First-principles data

Within r2SCAN+DMFT at 600 K with a fixed double counting, paramagnetic, with an assumed rate for phonons, AlCo2Gd2 [Immm] (remark: with mostly assumed scattering) is found to have a ρ(T = 600 K) calculated within DMFT of 61 μΩ·cm and a DMFT Seebeck coefficient at 600 K of -17.3 μV K⁻¹.
Ca4O5Sr [C2/m] was studied in r²SCAN, where its LTC in the direction of easiest heat flow at 600 K from the phonon Boltzmann equation at the r2SCAN level equals 4.58 W/m-K.